Crystal  Symmetry  System  Functional  Remark  Ionization potential [eV]  lab value
GeBi₂Te₄  R3̄m, No. 166  ultrathin sheet, 2 layers  DFT-LDA  -  5.08  -
Li2TaNbO6  R-3  (11-20) surface, 5.2 Å film  DFT (PBE)  -  7.00  -
(010)-oriented Al₃In₂PAs₄ surface  Imm2, No. 44  4.1 Å film  DFT (PBE)  -  5.13  -
(112̄0)-oriented InScO₃ surface  R3c, No. 161  10.7 Å film  vdW-DF-cx  -  6.48  -
(110)-oriented MgO surface  Fm3̄m, No. 225  9.0 Å film  DFT (PBE)  -  4.67  MgO (Fm-3m): ionisation energy = 6.7 eV (MIES)
(112̄0)-oriented trigonal NbLiO₃ surface  -  5.2 Å film  HSE06@PBE  -  7.52  -
Ga₄TeSe₃  P2/m, No. 10  ultrathin sheet, 1 layer  HSE06@PBE  doubtful  5.83  -
(112̄0)-oriented Hg₂STe surface  R3m, No. 160  8.8 Å film  r2SCAN meta-GGA  -  5.39  -